According to DFT-r2SCAN, interstitial H in RhSb in Pnma has a change in total magnetization of the cell upon insertion of one H atom of 0.00 μB.
According to DFT-r2SCAN, the (001) surface of Pt₃W in I4/mmm has an E_vac − E_F of 4.54 eV.
At the DFT-r2SCAN level, the (100) surface of TaSbO5 in P21/c shows a γ_surf of 1.07 J m⁻².
At the DFT-r2SCAN level, SnWO4 in C2/c shows a magnetic moment per atom of 0.00 μ_B/atom.
At the DFT-r2SCAN level, Bi₃YO₆ in Ia-3 shows a G of 15 GPa and a modulus of elasticity of 45 GPa.
According to r2SCAN with spin-orbit coupling, Tl2Si2O7 in C2/m has a Rashba contribution to the spin texture at the conduction band edge (r2SCAN) of 0.00 % and a valence-band-edge valley splitting calculated with r²SCAN of 0.000 meV.
According to HSEsol, Be₃Hg₁₆GdPSe₁₉ in P1 has a theoretical band gap of 0.75 eV.
At the r2SCAN+rVV10 level, BiCa₄I₅ in C2/m shows a G of 13 GPa and a modulus of elasticity of 32 GPa.
At the r2SCANh level, Zn₂₆CuO₂₇ in I4/mmm shows a volumetric mass density of 7.01 g/cm^3 and a decomposition energy (negative if stable) of 104 meV atom⁻¹.
According to DFT-r2SCAN, Ru₃Ti₂Sb₂ in R3m has a magnetic moment per atom of 0.00 μ_B/atom.
At the DFT-r2SCAN level, a neutral N vacancy in Pa2N3F in P42/mcm (N-rich) shows a formation energy E_f of 2.98 eV.
At the r2SCAN+rVV10 level, Sn₃Al₂PbAg₂S₈ in P2₁ shows a magnetic moment per atom of 0.00 μ_B/atom.